Compound & System & Theory & Remark & Solution energy (taking up wurtzite BeO and giving off rutile TiO2) [eV per Be] & Magnitude of the change on doping in the vacuum-level step [eV] \\
\hline
unsupported ultrathin film of rutile-phase TiO2 (P42/mnm) consisting of 6 cation planes parallel to (110) & 2×1 in-plane supercell, bare slab, 1 Be replacing Ti plus 1 O vacancy in a 38 Å² cell, dopants in the film's middle layers & PBEsol on r2SCAN+rVV10 geometries & not checked against measurements & 1.840 & 0.07 \\